Compound, Symmetry, System, Theory, Energy released by reaction with elemental solid Ge [eV per Ge atom], First-stage gravimetric Ge uptake capacity [%]
PtYGe, Imm2, species: Ge, r2SCAN, 0.04, 20.4
GdTaO4, P2/c, "species: Ge, start: crystal", r2SCAN, 0, 0.0